formula & case & method & mean bond length from Sb to the ligand's O [Å] & mean bond length from Sb to hydroxide [Å] & mean bond length from Sb to water [Å] & number of hydrogen bonds donated to the outer waters & number of hydrogen bonds accepted from the outer waters \\
\hline
aqueous-phase [Sb(H$_{3}$SiO$_{4}$)(OH)$_{2}$(H$_{2}$O)] & seesaw, singlet, ligand bound by 1 O, protonated at O ×3; ligand, in any protonation state: silicate & B3LYP-D4/C-PCM with 12 explicit outer waters & 2.090 & 2.034 & 2.597 & 5 & 6 \\